Computed values

Si vacancy with added 3 H near the interface of Si₄O₅N₂ on Si(001), 1.0 Å from interface 1 on the Si side by r²SCAN (remark: one site in one model; one charge is only metastable; includes a wider rearrangement of the stack; its depth differs with its charge; the same calculation in HSE06 missed its lab check) → Fermi energy relative to the Si VBM at which charge states +3 and +2 are equally stable -1.50 eV
H_i in the interfacial region of HfSiO₄ on Si(001), 0.6 Å into the Si from interface 1, the upper (001) face of Si against HfSiO4, bonded to 1 O at charge +1, bonded to 2 Hf at charge -1 by HSE06 (remark: one site in one model; a metastable level; its depth differs with its charge; this method missed its lab check) → Fermi energy relative to the Si VBM at which charge states 0 and -1 are equally stable 0.35 eV, Ec − E(0/-1), Si 0.77 eV, (0/-1) charge transition level above the a-HfSiO₄ VBM 3.12 eV, E_CBM(a-HfSiO₄) − ε(0/-1) 2.78 eV
H_i in the interfacial region of SiO₂ on Si(001), depth 0.5 Å in Si (interface 1), bonded to 2 Si in charge state +1 and to 1 Si in charge state -1 by r²SCAN (remark: one site in one model; its depth differs with its charge; the same calculation in HSE06 missed its lab check) → Fermi energy relative to the Si VBM at which charge states +1 and 0 are equally stable 0.50 eV, Fermi energy relative to the Si VBM at which charge states 0 and -1 are equally stable 0.66 eV
V_Si near the HfO₂/Si(001) interface, 1.6 Å into the Si from interface 2, the lower (001) face of Si against HfO2, at a site bonded to 4 Si by HSE06 (remark: one site in one model; a metastable level; a nearby site is lower; a lower state of another sort isn't counted; includes a wider rearrangement of the stack; not converged with the cell's size; a charge may be bound only by the small cell; this method missed its lab check) → Fermi energy relative to the Si VBM at which charge states 0 and -1 are equally stable 0.37 eV, Ec − E(0/-1), Si 0.76 eV, (0/-1) charge transition level above the a-HfO₂ VBM 3.22 eV, E_CBM(a-HfO₂) − ε(0/-1) 2.34 eV
a Si vacancy near the interface of ZrO2/SiO2 on Si(001), 7.2 Å into the Si from interface 1, the upper (001) face of Si against SiO2, at a site bonded to 4 Si by HISS (remark: one site in one model; one charge is only metastable; a nearby site is lower; a lower state of another sort isn't counted; the same calculation in HSE06 missed its lab check) → Fermi energy relative to the Si VBM at which charge states +2 and +1 are equally stable -0.01 eV